First-principles data

With DFT-r2SCAN, we obtain for Sc₆RhAl₃ (space group P2₁/m) a Sc–Rh nearest-neighbor distance of 2.69 Å and a Sc–Al nearest-neighbor distance of 2.84 Å.

With DFT-r2SCAN, we obtain for Ba8PtAg2Au (space group P2/m) a Ba–Pt nearest-neighbor distance of 3.16 Å, a Ba–Au nearest-neighbor distance of 3.28 Å and a Ba–Ag nearest-neighbor distance of 3.35 Å.